With SCAN+rVV10, we obtain for Mg2Ir3Zn3 (space group Amm2) a near-Fermi-level density of states (DOS, window half-width ≈ 0.2 eV) of 0.487 states/eV per atom.
With DFT (r2SCAN), we obtain for the (001) surface of Sc4AsSe4 (space group I4/m) (10.8 Å film) a work function Φ of 3.80 eV.
Calculations on the (100) surface of TiAgIn (space group C2/m) (21.4 Å film) with PET-OMat-S (machine-learned potential) yield a surface formation energy of 1.09 J m-2.
With DFT (r2SCAN), we obtain for Va$_\text{Y}$ (q = 0) (next to 2 Al and 4 S) in Y$_{4}$AlS$_{3}$ (space group Cmmm) (32-atom host supercell) an average outward breathing displacement of the defect's nearest neighbours of -0.132 Å and a maximum change in position of a host atom of 0.578 Å.
Calculations on BaSr$_{3}$Cu$_{2}$As$_{2}$O$_{2}$ (space group Pm) with r2SCAN+rVV10 yield a heat of formation of -1.63 eV/atom.
With DFT (r2SCAN), we obtain for TaNb$_{7}$N$_{5}$ (space group Amm2) a lattice parameter a of 6.135 Å, a length of lattice vector b of 6.109 Å and a lattice parameter c of 8.786 Å.
With DFT (r2SCAN), we obtain for Cr substituting for Ca in scheelite-type CaMoO4 (space group I41/a) (1 in 4) a substitutional energy of 4.89 eV.
With DFT-PBEsol, we obtain for WMoCr (space group P4/nmm) a heat of formation of 0.07 eV/atom.
Calculations on the (100) surface of CdZn4S4Se (space group I-4m2) (5.8 Å film) with DFT-PBEsol yield a calculated bandgap of 1.92 eV.
Calculations on In$_{3}$Ga$_{3}$PAs$_{5}$ (space group Cm) with DFT (LDA) yield a calculated E$_{gap}$ (HOMO-LUMO) of 0.077 eV.
Calculations on CaWF$_{6}$ (space group Fm$\bar{3}$m) with PET-MAD-S 1.6 (machine-learned potential) yield a frequency of the lowest Γ-point optical mode (negative values denote imaginary frequencies) of 83.72 cm⁻¹.
With r2SCAN+SOC, we obtain for IrRh$_{3}$ (111) (space group Pm$\bar{3}$m) (8.8 Å thick film) a surface formation energy of 2.31 J m-2.
Calculations on SrHSBr (11$\bar{2}$0) (space group P6$_{3}$mc) (7.0 Å thick film) with HSE12s (remark: doubtful: it includes the strain energy of another functional's geometry) yield a surface formation energy of 0.34 J m-2.
Calculations on ordered Mg$_{0.5}$Cd$_{0.5}$Se (space group R$\bar{3}$m) with HSEsol yield a calculated smallest valence-to-conduction band gap at the same k-point of 1.608 eV.
In experiments on CdS (wurtzite, P63mc), the band gap is 2.45 eV. Calculations on CdS (cadmium sulphide) (space group R3m) with revM06 yield a calculated widest band gap in the vicinity of the Fermi level of 3.457 eV and a calculated E$_{gap}$ (HOMO-LUMO) of 3.457 eV.
Calculations on Pd$_{4}$Au$_{3}$Al (100) (space group I4/mmm) (8.2 Å thick film) with DFT-PBEsol yield a work function Φ of 5.12 eV.